Q: What does DFT-PBEsol give for LiZn₅O₃F₅ (R3m) (remark: doubtful)?
A: The hole mass (harmonic mean over directions) is 1.394 m_e.